DFT results

According to r²SCAN, K2CoI4 (P-421c) has a ρ of 3.17 g cm⁻³, an energy above the convex hull of competing phases of 15 meV/atom and a cohesive energy per atom of 2.73 eV/atom.
At the r²SCAN level, ZnMn2O3 (Cc) shows an E_form of -1.80 eV/atom.
At the r²SCAN+U level, KVO(PO4) (potassium vanadyl phosphate) (Pna2_1) (remark: the magnetic order is undecided) shows a maximum on-site magnetic moment of 0.77 μ_B and a saturation magnetic polarisation Js of 0.11 T.
At the r²SCAN level, CsLuBr3 (P63/mmc) shows a calculated band gap Eg of 0.00 eV.
At the r²SCAN level, Ti5Be2B4 (Immm) shows an E_form of -0.43 eV/atom.
At the r²SCAN level, SrCaFe2O5 (Pmc2_1) shows a magnetic moment of 0.00 μ_B/atom.
At the r²SCAN level, Ta5Co3Sn4 (P-43m) shows a shear modulus of 39 GPa and an E of 108 GPa.
At the r²SCAN+D4 level, As5N2S8Br5 (P1) shows a ρ of 3.15 g cm⁻³ and an energy above the convex hull of competing phases of 200 meV/atom.